DFT results

According to r2SCAN+U+rVV10, CsMn2SbCl8 [R32] has a net magnetization of 0.0 μ_B/atom.
At the r²SCAN level, MoCoNi2 intermetallic [I-4m2] shows a net magnetization of 0.0 μ_B/atom.
At the r²SCAN level, the zinc aluminum oxide Zn3Al24O40 [Cm] shows a net magnetization of 0.0 μ_B/atom.
At the r²SCAN level, NbMn4Ir [F-43m] shows a net magnetization of 0.0 μ_B/atom.
According to r²SCAN, NiIr5 intermetallic [Cm] has a net magnetization of 0.0 μ_B/atom.
According to r²SCAN, WMn2 [P63/mmc] has a net magnetization of 0.0 μ_B/atom.
According to r²SCAN, the iron platinum phosphide FePtP [P4/nmm] has a net magnetization of 0.0 μ_B/atom.
According to r²SCAN, Pd9Pt2Ag intermetallic [P4/mmm] has a net magnetization of 0.3 μ_B/atom.